First-principles data

Task: estimate the HSE06 hybrid DFT result for Mo interstitial within a freestanding 2H-MoS₂ monolayer (remark: the same atoms are lower as another defect; such sites, shapes and spins missed their lab check).
Answer: total spin moment, charge state +1 1 μB, total spin moment, charge state 0 0.0 μB and total spin moment, charge state -1 1 μB

Q: What does HSE06 hybrid DFT give for a Ga dangling-bond centre with two As and one O neighbours near the interface of Al₂O₃ and cation-terminated In₀.₅Ga₀.₅As(001) (0.4 Å into the In₀.₅Ga₀.₅As from interface 1, its upper cation-terminated (001) face against Al₂O₃) (remark: one site in one model)?
A: The total spin magnetisation in charge state -1 is 0.00 μB, the minimum bond length at the Ga atom (Ga–O bond), charge state -1 is 2.074 Å and the Q(Ga) from IAO analysis, charge state -1 is 0.20 e.

Task: estimate the r2SCAN+rVV10 result for one N atom on free-standing pristine monolayer h-BN (where it lands).
Answer: net spin magnetic moment μs 1 μB

Q: What does HSE06 hybrid DFT give for monolayer puckered GeS (free-standing) containing Ga_Ge (remark: such sites, shapes and spins missed their lab check)?
A: The total spin moment, charge state -1 is 0.0 μB, the shortest Ga–S bond length, charge state -1 is 2.65 Å and the Bader charge on Ga (q = -1) is 0.59 e.

Q: What does HSE06 hybrid DFT give for Pt substituting for W in free-standing monolayer 2H-WSe₂ (remark: such sites, shapes and spins missed their lab check)?
A: The total spin moment, charge state +1 is 1 μB, the shortest Pt–Se bond length, charge state +1 is 2.42 Å, the Bader charge on Pt (q = +1) is -0.12 e, the shortest Pt–Se bond length, charge state 0 is 2.43 Å, the Bader charge on Pt (q = 0) is -0.09 e and the total spin moment, charge state -1 is 1 μB.

Q: What does HSE06 hybrid DFT give for a germanium vacancy (V_Ge) near the interface of SiO₂ with (001)-oriented Si₀.₇₅Ge₀.₂₅ biaxially strained to match silicon (6.3 Å deep in Si₀.₇₅Ge₀.₂₅ from interface 1, site coordinated by 1 Ge and 3 Si) (remark: one site in one model)?
A: The total spin magnetisation in charge state 0 is 0.00 μB and the d_min(Si–Si) across the vacancy, q = 0 is 2.86 Å.

Q: What does HSE06 hybrid DFT give for an interstitial C atom close to the interface between SiO₂ and 4H-SiC(11̄00) (3.9 Å into the 4H-SiC from interface 1, bonded to 1 C + 2 Si at charge +2, bonded to 1 C + 3 Si at charge -2) (remark: one site in one model)?
A: The total spin magnetisation in charge state 0 is 0.00 μB, the shortest bond distance from the C atom, to a neighboring C, charge state 0 is 1.528 Å and the Q(C) from IAO analysis, charge state 0 is -0.81 e.

Q: What does HSE06 hybrid DFT give for a Si vacancy near the interface of SiO2 on Si(001) (model 3) (2.0 Å into the Si from interface 2, at a site bonded to 4 Si) (remark: one site in one model; the defect moves or rebonds away from this site)?
A: The total spin magnetisation in charge state 0 is 0.00 μB and the d_min(Si–Si) across the vacancy, q = 0 is 2.39 Å.

Task: estimate the HSE06 hybrid DFT result for an O vacancy near the interface of SiO₂ on Si₀.₅Ge₀.₅(001) strained to Si (within a-SiO₂, 3.0 Å beyond interface 2, first shell of 2 Si) (remark: one site in one model).
Answer: total spin magnetisation in charge state 0 0.00 μB and d_min(Si–Si) across the vacancy, q = 0 2.63 Å

Q: What does HSE06 hybrid DFT give for vacant O site near the junction of HfO₂ with the (001) surface of Si (in amorphous HfO₂, 2.7 Å from interface 1 (HfO₂ on the top Si(001) surface), site bonded to 3 Hf) (remark: one site in one model)?
A: The total spin magnetisation in charge state +2 is 0.00 μB and the d_min(Hf–Hf) across the vacancy, q = +2 is 3.79 Å.

Q: What does HSE06 hybrid DFT give for Ni on Mo's site in free-standing monolayer 2H-MoTe2 (remark: may be a broken-symmetry spin state; such sites, shapes and spins missed their lab check)?
A: The total spin moment, charge state -1 is 1 μB and the total spin moment, charge state -2 is 0.0 μB.

Q: What does HSE06 hybrid DFT give for oxygen vacancy near the a-HfO₂/a-In₃GaZn₂O₈ interface (within a-HfO₂, 3.4 Å beyond interface 2, first shell of 4 Hf) (remark: one site in one model)?
A: The total spin magnetisation in charge state +2 is 0.00 μB and the d_min(Hf–Hf) across the vacancy, q = +2 is 3.62 Å.

Task: estimate the HSE06 hybrid DFT result for interstitial H near the interface of amorphous HfO2 on amorphous InGaZnO4 (6.8 Å into the amorphous InGaZnO4 from interface 1, bonded to 1 O at charge +1, bonded to 1 O at charge -1) (remark: one site in one model; the H stays a proton, with its electrons on the stack's own atoms).
Answer: total spin magnetisation in charge state -1 0.00 μB, minimum bond length at the H atom (H–O bond), charge state -1 0.977 Å and Q(H) from IAO analysis, charge state -1 0.31 e

Q: What does HSE06 hybrid DFT give for H_i near the interface of Al₀.₂₅Ga₀.₇₅N grown pseudomorphically on GaN(0001) (depth 2.7 Å in GaN from interface 1 between Ga-face (0001) GaN and Al₀.₂₅Ga₀.₇₅N, coordinated by 1 N at q = +1, by 3 Ga at q = -1) (remark: one site in one model; its depth differs with its charge)?
A: The total spin magnetisation in charge state +1 is 0.00 μB, the minimum bond length at the H atom (H–N bond), charge state +1 is 1.005 Å and the Q(H) from IAO analysis, charge state +1 is 0.24 e.

Task: estimate the HSE06 hybrid DFT result for Si substitutional at the Se site of freestanding single-layer InSe (remark: such sites, shapes and spins missed their lab check).
Answer: total spin moment, charge state 0 0.0 μB, shortest Si–In bond length, charge state 0 2.48 Å, Bader charge on Si (q = 0) -0.44 e, total spin moment, charge state -1 1 μB, shortest Si–In bond length, charge state -1 2.55 Å and Bader charge on Si (q = -1) -0.33 e

Task: estimate the HSE06 hybrid DFT result for an O vacancy with added 2 H near the interface of amorphous HfO2 on amorphous InGaZn4O7 (1.8 Å into the amorphous HfO2 from interface 1) (remark: one site in one model; the passivant doesn't stay bonded at the defect).
Answer: total spin magnetisation in charge state +4 0.00 μB

Task: estimate the HSE06 hybrid DFT result for Br_S in free-standing monolayer 1T-ZrS₂ (remark: such sites, shapes and spins missed their lab check).
Answer: total spin moment, charge state +1 0.0 μB, shortest Br–Zr bond length, charge state +1 2.87 Å and Bader charge on Br (q = +1) -0.65 e

Q: What does HSE06 hybrid DFT give for Pb_Sn in free-standing monolayer 1T-SnS₂ (remark: such sites, shapes and spins missed their lab check)?
A: The total spin moment, charge state 0 is 0.0 μB, the shortest Pb–S bond length, charge state 0 is 2.64 Å, the Bader charge on Pb (q = 0) is 1.38 e, the total spin moment, charge state -1 is 1 μB, the shortest Pb–S bond length, charge state -1 is 2.75 Å and the Bader charge on Pb (q = -1) is 1.20 e.

Task: estimate the HSE06 hybrid DFT result for oxygen interstitial close to the SiO₂/Si₃N₄ interface (5.5 Å deep in the amorphous SiO₂ measured from interface #1, number of Si bonds 2 for charge 0 e and 2 for charge -2 e) (remark: one site in one model; its depth differs with its charge).
Answer: total spin magnetisation in charge state -2 0.00 μB, minimum bond length at the O atom (O–Si bond), charge state -2 1.585 Å and Q(O) from IAO analysis, charge state -2 -0.93 e

Task: estimate the HSE06 hybrid DFT result for O vacancy with added Cl near the amorphous Al₂O₃/amorphous InGa₃Zn₂O₈ interface (z = 0.3 Å into amorphous InGa₃Zn₂O₈, with z = 0 at interface 1) (remark: one site in one model).
Answer: total spin magnetisation in charge state +1 0.00 μB, minimum bond length at the Cl atom (Cl–Zn bond), charge state +1 2.358 Å and Q(Cl) from IAO analysis, charge state +1 -0.31 e

Q: What does HSE06 hybrid DFT give for Ge substituting for B in free-standing single-layer h-BN (remark: such sites, shapes and spins missed their lab check)?
A: The total spin moment, charge state -1 is 0.0 μB, the shortest Ge–N bond length, charge state -1 is 1.92 Å and the Bader charge on Ge (q = -1) is 1.14 e.

Q: What does HSE06 hybrid DFT give for an O vacancy near the interface of amorphous Al2O3 on amorphous In3GaZn2O8 (0.4 Å into the amorphous Al2O3 from interface 1, at a site bonded to 3 Al) (remark: one site in one model)?
A: The total spin magnetisation in charge state +1 is 1 μB, the d_min(Al–Al) across the vacancy, q = +1 is 3.35 Å and the largest Hirshfeld atomic magnetic moment, on Al, in charge state +1 is 0.40 μB.

Q: What does HSE06 hybrid DFT give for dangling bond on a germanium atom with two Ge and one O nearest neighbors, in the vicinity of the HfO₂/Ge(001) interface (bottom interface Ge(001)/HfO₂, no. 2, 0.3 Å on the Ge side) (remark: one site in one model)?
A: The total spin magnetisation in charge state -1 is 0.00 μB, the minimum bond length at the Ge atom (Ge–O bond), charge state -1 is 2.015 Å and the Q(Ge) from IAO analysis, charge state -1 is 0.39 e.

Q: What does HSE06 hybrid DFT give for interstitial H near the interface of GeO2 on Ge(001) (6.3 Å into the Ge from interface 1, bonded to 2 Ge at charge +1, bonded to 1 Ge at charge -1) (remark: one site in one model)?
A: The total spin magnetisation in charge state +1 is 0.00 μB, the minimum bond length at the H atom (H–Ge bond), charge state +1 is 1.659 Å and the Q(H) from IAO analysis, charge state +1 is -0.10 e.